DFT-r2SCAN predicts that Nd2RhSn6 (I4mm) (remark: 4f levels left out) has a computed band gap of 0.00 eV.
DFT-r2SCAN predicts that PrYMg<sub>4</sub> (P4/nmm) (remark: 4f levels left out) has a computed band gap of 0.00 eV.
DFT-r2SCAN gives Si7P6S2 (P2/m) a computed band gap of 1.09 eV.
DFT-r2SCAN gives WSeBr (F-43m) a computed band gap of 1.21 eV.